Calculated properties

HSE gives Re on Si's site in zinc-blende SiGe (space group F-43m) (an ordered alloy, charge 0, spin 1/2, about D2d symmetry, nucleus: Si with 4 Ge at 2.40 to 2.41 Å, 3.94 Å from the atom with the most spin, mean of 4 alike) (remark: the isotropic part lacks core polarization) a ²⁹Si A-tensor principal component of least magnitude of 5.96 MHz, a middle principal silicon-29 HFC value by magnitude of 6.26 MHz and a ²⁹Si principal hyperfine coupling constant of largest magnitude of 7.40 MHz.
HSE gives Cl on C's site next to Sc on Si's site in 4H-SiC (space group P63mc) (4H polytype, charge -1, spin 1/2, on the hexagonal site of C and the quasi-cubic site of Si, about C1 symmetry, nucleus: Si with 4 C at 1.88 to 1.89 Å and 1 Si at 2.63 Å, 2.63 Å from the atom with the most spin) (remark: rough, as it's sensitive to the k-mesh; the isotropic part lacks core polarization) a ²⁹Si A-tensor principal component of least magnitude of -40.5 MHz, a middle principal silicon-29 HFC value by magnitude of -40.7 MHz and a ²⁹Si principal hyperfine coupling constant of largest magnitude of -45.1 MHz.